Simulation summary

Y3PS2 (space group P-3m1), neutral sulfur-on-phosphorus antisite, 24-atom cell, chemical potentials of the pure elements
functional: r2SCAN
formation enthalpy: -0.67 eV